First-principles data

Formula & Space group & System & Theory & Remark & Result \\
\hline
zirconium mononitride & Fm$\bar{3}$m & randomly distributed substitutional B on N sites, 12.0 per 100 lattice sites, or 24% of the N sites & r2SCAN on PBEsol geometries & - & approximate percentage of the projected density of states at E$_{F}$ on Zr atoms 77 %; approximate percentage of the projected density of states at E$_{F}$ on N atoms 16 %; approximate percentage of the projected density of states at E$_{F}$ on B atoms 8 % \\
gallium(III) nitride & - & B$_{\mathrm{Ga}}$-Va$_{\mathrm{N}}$, net spin 1 μB at charge +2 and 0 μB at charge +1, in a metastable form at charge +1 & r2SCAN & one charge is never the lowest (negative U); such values missed their lab check & 1D effective phonon energy ħΩ, charge +2, +2/+1 CCD 20 meV; E$_{rel}$ (q = +1, from the q = +2 geometry) 0.95 eV; Huang–Rhys factor in charge state +1, starting from the geometry of charge state +2 35; 1D effective phonon energy ħΩ, charge +1, +2/+1 CCD 24 meV; emission FWHM at 0 K for electron capture in charge state +2 0.41 eV \\
half-monolayer (2×1) phase of O in triply coordinated sites on Mo(110) & - & C atom (bonded to H and 2 C; one of 2 alike) of intact adsorbed (benzene)(1,3-cyclohexadiene)ruthenium, coverage 0.89 per nm² & RPBE ΔSCF on r2SCAN+rVV10 geometries & not checked against measurements; partly dissociated, with a bond stretched by over 18%; at best metastable, as a reacted form is lower & core-level C 1s binding-energy shift (relative to C bonded to H, 2 C and Ru in gaseous Ru(C6H6)(chd), a mean over 6 such atoms, after adding the adsorbate-free surface's work function) -1.51 eV \\
amorphous phase of InGaZnO$_{4}$ (3 K/ps quench) & - & O atom (of a hydroxyl; neighbours Zn at 2.00 Å (which has 5 O), Zn at 2.05 Å (4 O), In at 2.21 Å (5 O); H at 1.001 Å; 1.0 Å from the defect) at interstitial H (charge +1; as a hydroxyl; nearest metals Zn at 2.4 Å, Zn at 2.4 Å, In at 2.5 Å, Ga at 2.6 Å and Ga at 2.9 Å), 1 eV broadening, energy scale calibrated to ZnO's measured peak & r2SCAN with a full core hole & such values missed their lab check; a learned potential made the glass; includes a lasting rearrangement of the glass & oxygen K-edge photoabsorption onset (defined by σ reaching 0.25 Mb) 533.95 eV; center of mass of the O K-edge XAS spectrum between 528 and 548 eV 539.45 eV; O K-edge XAS peak position (1st of 3 peaks) 538.0 eV; energy of the 2nd of 3 maxima in the oxygen K-edge X-ray absorption spectrum 543.4 eV; oxygen K-edge NEXAFS peak position (3rd peak out of 3) 546.7 eV \\
aqueous [Pb(C4H3O6)(H2O)]⁻ & - & distorted seesaw, singlet, ligand bound by 1 alcohol O, 1 alcohol OH and 1 carboxyl O, protonated at coordinated alcohol O; ligand, in any protonation state: L-tartrate & B3LYP-D4/C-PCM with no outer waters & - & Pb–O_alcohol distance to the ligand 2.244 Å; Pb–O coordination distance for the bound carboxyl group 2.477 Å; Pb–ligand alcohol OH bond length 2.602 Å; Pb–OH₂ distance 2.683 Å \\
OH-terminated SiO$_{2}$(101) (α-cristobalite, single silanols, 4.9 OH nm⁻²) & - & etch step (*O)3Si(CH3) + Cl(g) → (*O)3Si(CH2•) + HCl(g) (Cl• taking H), 1.63 nm² cell & HSE06-D3(BJ)//r2SCAN+rVV10 with a CCSD(T) cluster correction & not checked against measurements; without the halogen atom's spin-orbit coupling & adsorption energy ΔE$_{ads}$ of the unreacted species (more negative = more strongly bound) 0.01 eV; E$_{rxn}$ (non-interacting products minus non-interacting reactants) 0.13 eV \\
O$_{2}$/Ir(111) precovered with hfac at a density of 1.9 nm⁻² & - & 1.61 nm² cell, hfac: hexafluoroacetylacetonate & optB88-vdW//rev-vdW-DF2 & the same calculation in rev-vdW-DF2 missed its lab check on clean surfaces; the clean surface's cell may differ in width & adsorption energy difference from the bare surface (positive if weaker) 0.19 eV \\
monoclinic hafnium dioxide & - & F$_{\mathrm{O}}$-Lu$_{\mathrm{Hf}}$, charge +1, spin 1/2, on the O site with 3 Hf at a mean 2.08 Å, about C1 symmetry, nucleus: O with 3 Hf at 2.06 to 2.17 Å, 2.52 Å from the atom with the most spin & PBEsol on HSE06 geometries & - & ¹⁷O isotropic hyperfine coupling constant -16.5 MHz; axial component of the ¹⁷O hyperfine tensor, (A∥ − A$_{iso}$)/2 -27.9 MHz; ¹⁷O quadrupole coupling constant -2.70 MHz; N↑ − N↓ in the atom's Voronoi cell 0.182 electrons \\
the aqueous cleavage of the Si-Br bond of Si(SiH3)3-Br (a cluster model of silicon after a halogen's etch) by acid hydrolysis with H3O⁺ & - & 2 further explicit waters, etchant at 1 mol/L, associative path & ωB97M-V/C-PCM//B3LYP-D4 & this method missed its lab check; in ωB97M-V/SMD it lies below a neighboring minimum, so is no barrier from that side; probably too high, as the hydronium must stay beside the bond & Gibbs energy of activation Δ‡G for TS1 measured from the isolated reactants (formation of the Si-O bond, 25 °C) 65.0 kJ mol⁻¹ \\
hydroxylated α-Al$_{2}$O$_{3}$ (0001) facet with bridge-bonded OH at a surface concentration of 15.3/nm² & - & Cl atom (bonded to W; accepting 2 H bonds from O; one of 3 alike) of intact adsorbed WOCl4, coverage 0.73 per nm² & PBEsol ΔSCF on r2SCAN+rVV10 geometries & its lab check passed, but had no case like this; a bond of the surface opens; less sure, as electrons probably drifted into a level that the hole pulls down & BE(Cl 2p3/2) relative to E$_{vac}$ of the surface prior to adsorption (single-line experimental calibration) 203.40 eV \\
a-In-Zn-O (cation ratio In:Zn = 2:1) & - & O atom (bonded to 3 In; to 4 In without the defect; 2.65 Å from the defect) at an O vacancy (charge +2; the missing O was bonded to 3 In; nearest metals In at 2.0 Å, In at 2.3 Å, Zn at 3.3 Å, In at 3.3 Å and In at 3.6 Å) & LAK on r2SCAN geometries & such values missed their lab check; a learned potential made the glass; the structure isn't a minimum in HSE06; includes a lasting rearrangement of the glass & C_Q(¹⁷O) 4.72 MHz \\
additional F atom in a-Ti$_{42}$C$_{17}$N$_{41}$ & - & in one cell, at the highest saddle of the easiest endless path, with nearby atoms Ti 1.99, Ti 2.03, Ti 2.50 Å away, without zero-point energy & PBEsol on rescaled r2SCAN geometries & not checked against measurements; a cell of the glass isn't fully settled; the settled glass's own saddles weren't calculated, which makes the barrier unsure; for H in metallic glasses such barriers are mostly above the measured ones; a learned potential made the glass & activation energy of permeability (per atom, from F$_{2}$ gas) -1.22 eV \\
reaction Cr(CO)$_{5}$(OH$_{2}$)(g) + e⁻ → Cr(CO)$_{5}$(g) + H$_{2}$O⁺(g) + 2e⁻ & - & - & ωB97M-V//ωB97X-D3(BJ) & not checked against measurements & 0 K thermochemical limit for the reaction 13.20 eV \\
rhombohedral lanthanum aluminum oxide & - & Mg$_{\mathrm{Al}}$-Si$_{\mathrm{Al}}$, charge 0, atom: Si with 6 O at 1.75 to 1.83 Å, part of the defect & HSE06 ΔSCF on r2SCAN geometries & such values missed their lab check; the frozen core may make Si's shifts 10 to 20% too large & ΔE$_{B}$(Si 2p) relative to Si_Al (q = +1) -0.21 eV \\
diffusion of the pair of substitutional Cu and a vacancy on Rh sites in bulk CsCl-type RhAl & - & - & r2SCAN & not checked against measurements & E$_{m}$ 3.54 eV \\
SiC & P63mc & C on Si's site at the Si core of the basal 90° Shockley partial, 4H polytype, Burgers vector 1/3⟨1-100⟩, line along ⟨11-20⟩, glide plane (0001), core structure: glide set, with the double-period reconstruction, one defect per 12.3 Å of line & r2SCAN & this method missed its lab check in Si & defect–dislocation binding energy at E$_{F}$ = E$_{V}$ + 0.48 eV, positive for attraction 1.67 eV; defect–dislocation binding energy at E$_{F}$ = E$_{V}$ + 2.4 eV, positive for attraction 1.44 eV \\
hafnium zirconate & Pc & Al$_{\mathrm{Hf}}$-W$_{\mathrm{Hf}}$, polar orthorhombic phase, Hf and Zr in alternate (001) planes, charge 0, spin 1/2, about C1 symmetry, nucleus: Zr with 7 O at 2.06 to 2.27 Å, 3.39 Å from the atom with the most spin & DD-PBE0 on HSE06 geometries & not checked against measurements & ⁹¹Zr quadrupole coupling constant C$_{Q}$ 35.6 MHz \\
ligand redistribution SnH(CH$_{3}$)$_{3}$(g) + SiH$_{4}$(g) → SnH$_{2}$(CH$_{3}$)$_{2}$(g) + SiH$_{3}$CH$_{3}$(g) & - & - & transition-state theory with Eckart tunneling on PBE0-D3(BJ)//ωB97X-D3(BJ) & not checked against measurements & log10(k$_{∞}$/cm³ molecule⁻¹ s⁻¹) at 100 °C -47.7; log10(k$_{∞}$/cm³ molecule⁻¹ s⁻¹) at 200 °C -40.4; log10(k$_{∞}$/cm³ molecule⁻¹ s⁻¹) at 300 °C -35.6; log10(k$_{∞}$/cm³ molecule⁻¹ s⁻¹) at 400 °C -32.2 \\
diffusion of the pair of substitutional P and a vacancy on Cu sites along the Σ5 (310)[001] symmetric tilt grain boundary in θ-CuAl2 & - & - & RPBE & not checked against measurements; a path might leave an antisite behind; a lower path may exist & migration barrier along [1$\bar{3}$0] 2.08 eV; migration barrier along the easiest direction, referenced to bulk 0.07 eV; migration barrier in the easiest direction minus the bulk's, plus the segregation energy -0.49 eV \\
C vacancy near the interface of nitrided SiO$_{2}$ on the polar faces of 4H-SiC & - & 0.8 Å into the 4H-SiC from interface 2, the C face, (000-1), of 4H-SiC against nitrided SiO2, at a site bonded to 1 O + 3 Si & HSE06 & one site in one model; a metastable level; this method missed its lab check & vertical +1 → 0 trap level referenced to the VBM of 4H-SiC 1.79 eV; ionic relaxation energy in charge state 0 after a vertical transition from charge state +1 1.04 eV; vertical 0 → +1 trap level referenced to the VBM of 4H-SiC -0.04 eV; ionic relaxation energy in charge state +1 after a vertical transition from charge state 0 0.79 eV; ΔQ between the relaxed geometries of charge states +1 and 0 2.8 amu^½ Å \\
RuCp2 adsorbed on Ru(10-15) precovered with 1.8 (Cp) per nm² & - & 1.69 nm² cell & rev-vdW-DF2 & an adsorbate's ring lies on the surface, and has nearly left its metal & Bader charge on the adsorbate (net) -0.71 e; adsorbate-induced work function change -0.26 eV \\
the gas-phase protolysis Pt(CH3)2CpF + HF → Pt(CH3)CpF2 + CH4 & - & - & PBE0-D3(BJ)//ωB97X-D3(BJ) & the same calculation in ωB97M-V missed its lab check on transition metals' reaction enthalpies & enthalpy change from reactants to products at 298 K 31.6 kJ mol⁻¹ \\
zircon (ZrSiO$_{4}$) & - & P$_{\mathrm{Si}}$-Y$_{\mathrm{Zr}}$, charge 0 & r2SCAN & such values missed their lab check & average change in oxygen 1s binding energy from its perfect-crystal value for 2 atoms 1.3 Å from the defect center (initial-state approximation) 0.61 eV; average change in oxygen 1s binding energy from its perfect-crystal value for 2 atoms 2.4 Å from the defect center (initial-state approximation) -0.46 eV; average change in oxygen 1s binding energy from its perfect-crystal value for 2 atoms 2.8 Å from the defect center (initial-state approximation) 0.85 eV; average change in oxygen 1s binding energy from its perfect-crystal value for 2 atoms 2.9 Å from the defect center (initial-state approximation) -0.38 eV; average change in oxygen 1s binding energy from its perfect-crystal value for 2 atoms 3.7 Å from the defect center (initial-state approximation) -0.36 eV; initial-state chemical shift of the silicon 2p binding energy for one atom 4.5 Å from the centre of the defect, referenced to the perfect lattice -0.23 eV \\
otherwise clean GaP(110) & - & reaction C2H5* + H* → C2H6(g) (recombinative desorption) at two bonded surface atoms (Ga-C2H5 and P-H), 1.25 nm² cell & rev-vdW-DF2//r2SCAN+rVV10 & r2SCAN+rVV10 missed its lab check on barriers; a higher saddle may lie on the way & energy barrier 1.67 eV; ΔE‡_rev (adsorbed products → TS) 1.83 eV \\
1T-HfS2 & P-3m1 & Pd on Hf's site & r2SCAN+rVV10 & - & Bader charge of the Pd atom in charge state 0 0.62 e; Bader charge of the Pd atom in charge state -1 0.57 e; Bader charge of the Pd atom in charge state -2 0.42 e \\
gaseous B(SH)2 & - & name: bis(sulfanyl)boron & binary-encounter-Bethe (BEB) theory on G0W0 levels//ωB97X-D3(BJ) & not checked against measurements & total electron impact ionisation cross-section at 10 eV 0.214 Å²; total electron impact ionisation cross-section at 12 eV 0.833 Å²; total electron impact ionisation cross-section at 15 eV 2.34 Å²; total electron impact ionisation cross-section at 20 eV 4.94 Å²; total electron impact ionisation cross-section at 30 eV 8.20 Å²; total electron impact ionisation cross-section at 50 eV 10.3 Å² \\
amorphous oxide with a metal composition of In:Ga:Zn = 1:4:1 & - & Ga atom (bonded to 4 O; 3.77 Å from the defect) at an O vacancy (charge 0; the missing O was bonded to 1 In, 2 Ga and 1 Zn; nearest metals Ga at 1.5 Å, Zn at 1.7 Å, Ga at 2.3 Å, In at 2.3 Å and Ga at 3.5 Å) & r2SCAN & not checked against measurements; a learned potential made the glass; with the core hole its sign may differ & initial-state Ga 1s core-level binding energy shift relative to the Ga average in the defect-free film 0.53 eV; Ga 1s binding energy shift without final-state effects, relative to the same atom in the absence of the defect -0.01 eV \\
vacancy-compensated Al-doped Pca2₁ Hf$_{0.75}$Zr$_{0.25}$O$_{2}$, Al on 6.25% of cation sites and vacancies on 1.56% of O sites & - & stress-free, one quasi-random Hf23Zr7Al2O63 cell, lowest unconstrained path found for polarization reversal in 32 formula units & PBEsol & not checked against measurements & energy barrier for polarization reversal 31.3 meV per formula unit \\
Al vacancy with 3 added H atoms near the amorphous Al$_{2}$O$_{3}$/amorphous InGaZnO$_{4}$ interface & - & 1.8 Å into the amorphous Al2O3 from interface 1 & r2SCAN & one site in one model; includes a wider rearrangement of the stack; not checked against measurements & energy gained by binding 3 separate interstitial H atoms from 5.2 Å into a-Al$_{2}$O$_{3}$ (positive if bound), E$_{F}$ at the middle of the a-InGaZnO$_{4}$ band gap 3.28 eV; E$_{b}$ (positive = bound) vs. 3 isolated interstitial H atoms 5.2 Å into a-Al$_{2}$O$_{3}$, E$_{F}$ at the CBM of a-InGaZnO$_{4}$ 3.28 eV \\
amorphous oxide with a metal composition of In:Ga:Zn = 2:1:3 & - & O atom (bonded to 3 In and 1 Ga; 3.30 Å from the defect) at an O vacancy (charge 0; the missing O was bonded to 2 In and 1 Zn; nearest metals In at 2.0 Å, Zn at 2.3 Å, In at 2.6 Å, Zn at 2.6 Å and In at 3.0 Å) & HSE06 on r2SCAN geometries & such values missed their lab check; a learned potential made the glass; it may ionize in a larger cell & C_Q(¹⁷O) -3.04 MHz \\
a-In-Ga-O (cation ratio In:Ga = 1:2) & - & O atom (bonded to 2 In and 2 Ga at 1.85 to 2.40 Å), defect-free, quenched sample 8 & HSE06 on r2SCAN geometries & such values missed their lab check; a learned potential made the glass; the sign means little, as η is near 1 & C_Q(¹⁷O) -4.24 MHz \\
indium(III) phosphide & - & P$_{\mathrm{In}}$-Sn$_{\mathrm{In}}$, charge +1, Cs symmetry, atom: the defect's P, with 3 P as neighbours & r2SCAN & - & on-site IFC along the stiffest principal axis (rest of the lattice fixed) 11.4 eV/Å²; on-site IFC (intermediate axis, other atoms fixed) 11.3 eV/Å²; self-force constant along the softest principal axis with the rest of the lattice frozen 5.82 eV/Å² \\